Simulation summary

WSSe, two-dimensional (2D) nanosheet, +3% uniaxial strain in its plane, at right angles to a shortest lattice vector, other dimensions held; PET-OMat-S (machine-learned potential) (remark: without LO-TO splitting); highest-frequency Γ mode without LO–TO splitting 394 1/cm
Zn5S3Se2 in R3m; PBEsol (remark: without LO-TO splitting); highest-frequency Γ mode without LO–TO splitting 333 1/cm
Ga5P2Bi3 in Imm2; PET-OMAD-S (machine-learned potential) (remark: without LO-TO splitting); highest-frequency Γ mode without LO–TO splitting 328 1/cm
NiAs-type MoN, at 10 GPa; optB88-vdW (remark: without LO-TO splitting); highest-frequency Γ mode without LO–TO splitting 636 1/cm